First-principles data

Calculations on fluorite-type mercuric fluoride with DD-r2SCANH with spin-orbit coupling yield a DD-r2SCANH minimum direct gap minus fundamental gap of 0.00 eV. With DD-r2SCANH with spin-orbit coupling, we obtain for the cesium tin oxide Cs₂SnO₂ (P2₁/m) a DD-r2SCANH minimum direct gap minus fundamental gap of 0.01 eV.